crystal & symmetry & functional & result \\
\hline
Ti$_{5}$MoZn$_{4}$ & #123 & r²SCAN & average Ti Bader charge 1.11 e; average Mo Bader charge -1.26 e; average Zn Bader charge -1.07 e \\
SrCu$_{4}$Zn$_{4}$ & #87 & r²SCAN & average Sr Bader charge 1.40 e; average Cu Bader charge -0.25 e; average Zn Bader charge -0.10 e \\
La$_{6}$Se$_{5}$S & #12 & r2SCAN+rVV10 & average La Bader charge 1.54 e; average Se Bader charge -1.52 e; average S Bader charge -1.65 e \\
BaCuCl$_{3}$ & #14 & r2SCAN+rVV10 & average Ba Bader charge 1.61 e; average Cu Bader charge 0.55 e; average Cl Bader charge -0.72 e \\
Rb3Sc3PaS8 & R-3m & r2SCAN+rVV10 & average Rb Bader charge 0.81 e; average Sc Bader charge 1.89 e; average Pa Bader charge 2.22 e; average S Bader charge -1.29 e \\
La4Ru2Ag & P1 & r²SCAN & average La Bader charge 1.06 e; average Ru Bader charge -1.55 e; average Ag Bader charge -1.12 e \\
La$_{4}$GeSi & #15 & r²SCAN & average La Bader charge 0.90 e; average Ge Bader charge -1.61 e; average Si Bader charge -1.97 e \\
La$_{2}$(HPO$_{3}$)$_{3}$ & #62 & r²SCAN & average La Bader charge 2.33 e; average H Bader charge -0.59 e; average P Bader charge 3.66 e; average O Bader charge -1.54 e \\
Ti$_{2}$OsPdSb$_{2}$ & #122 & r²SCAN & average Ti Bader charge 1.45 e; average Os Bader charge -1.52 e; average Pd Bader charge -1.21 e; average Sb Bader charge -0.08 e \\
Sr$_{3}$Pd$_{2}$Ag$_{2}$Ge$_{4}$ & #71 & r²SCAN & average Sr Bader charge 1.42 e; average Pd Bader charge -0.62 e; average Ag Bader charge -0.61 e; average Ge Bader charge -0.45 e \\
K2CdSnCl6 & R3 & r2SCAN+rVV10 & average K Bader charge 0.88 e; average Cd Bader charge 1.22 e; average Sn Bader charge 1.36 e; average Cl Bader charge -0.72 e \\
Mg$_{3}$NiAl$_{3}$Si$_{2}$ & #189 & r²SCAN & average Mg Bader charge 1.61 e; average Ni Bader charge -3.41 e; average Al Bader charge 1.35 e; average Si Bader charge -2.73 e \\
CuAuO$_{2}$ & #194 & r²SCAN & average Cu Bader charge 1.39 e; average Au Bader charge 0.56 e; average O Bader charge -0.97 e \\
Y$_{2}$Zn$_{16}$Si & #160 & r²SCAN & average Y Bader charge 1.62 e; average Zn Bader charge -0.17 e; average Si Bader charge -0.59 e \\
Zr$_{2}$Cu$_{2}$Ga$_{3}$ & #63 & r²SCAN & average Zr Bader charge 1.50 e; average Cu Bader charge -0.45 e; average Ga Bader charge -0.70 e \\
W2MoMnB4 & Pmm2 & r²SCAN & average W Bader charge 0.82 e; average Mo Bader charge 0.74 e; average Mn Bader charge 0.75 e; average B Bader charge -0.78 e \\